Simulation summary

r²SCAN gives Cu2 Ga1 Zn1 (Pmmn, #59) a formation energy of -0.10 eV/atom.
r2SCAN+rVV10 predicts that As2 Ra1 Zn2 (I4/mmm, #139) has a formation energy of -0.78 eV/atom.
r²SCAN predicts that Mg2HgIn (I4/mmm) has a formation energy of -0.16 eV/atom.
r²SCAN gives Hg2 Pb1 Y1 (P4/mmm, #123) a formation energy of -0.42 eV/atom.
r2SCAN+rVV10 gives ZnSe2O4 (P21/c) a formation energy of -0.95 eV/atom.
r2SCAN+rVV10 predicts that Tl2CdSe2 (P-4m2) has a formation energy of -0.50 eV/atom.
r²SCAN gives Ag1 Cu4 Sr1 (Cmmm, #65) a formation energy of -0.07 eV/atom.
r²SCAN gives B2 Ca1 K1 Pt6 (P6/mmm, #191) a formation energy of -0.59 eV/atom.
r²SCAN predicts that F6 Rb3 Tl1 (I4/mmm, #139) has a formation energy of -2.55 eV/atom.
r²SCAN predicts that Cu1 Hf1 Li1 S3 (Cmc21, #36) has a formation energy of -1.37 eV/atom.
r²SCAN predicts that ordered AgHg0.5Zn0.5 (P4/mmm, #123) has a formation energy of 0.02 eV/atom.
r2SCAN+U predicts that Fe1 Li3 Ni5 O9 (C2/m, #12) has a formation energy of -1.49 eV/atom.
r²SCAN gives Hf5 Si3 (P63/mcm, #193) a formation energy of -0.79 eV/atom. Measurements on it find a formation enthalpy of -133.5 kcal/mol, or -0.7236 eV/atom (298 K).
r2SCAN+rVV10 gives Ba2 Ge1 I6 (P-3, #147) a formation energy of -1.46 eV/atom.
r2SCAN+rVV10 gives Ba1 Cd1 P1 Sb1 (I4/mmm, #139) a formation energy of -0.78 eV/atom.
r2SCAN+rVV10 gives SrSnSe2 (Pm) a formation energy of -1.42 eV/atom.
optB86b-vdW gives BeNF7 (R3m) a formation energy of -1.33 eV/atom.
r²SCAN gives AuCu3-type lanthanum tristannide a formation energy of -0.56 eV/atom. When it is measured, the formation enthalpy is -253 kJ/mol (AuCu3 type, 298 K, calorimetry).
r²SCAN predicts that Ni1 Pt1 Zn2 (P4/mmm, #123) has a formation energy of -0.44 eV/atom.
PBEsol gives Be5 Pd2 Y1 (P-6m2, #187) a formation energy of -0.35 eV/atom.
rev-vdW-DF2 predicts that PbIBr (P3m1) has a formation energy of -0.77 eV/atom.
r2SCAN+rVV10 predicts that CsAuZn2 (R3m) has a formation energy of -0.20 eV/atom.
r2SCAN+rVV10 gives Pb7 Se2 Ta1 (P3m1, #156) a formation energy of -0.29 eV/atom.
PBEsol predicts that TlZr3Se4 (P-6m2) has a formation energy of -1.21 eV/atom.